Computed values

DFT-r2SCAN gives neutral hydrogen in an interstitial position in HgAcO6I in P312 (periodic cell with 27 atoms) a calculated maximum bandgap in the neighbourhood of the Fermi energy of 1.574 eV and a calculated ε(lowest unoccupied) − ε(highest occupied) of 0.396 eV.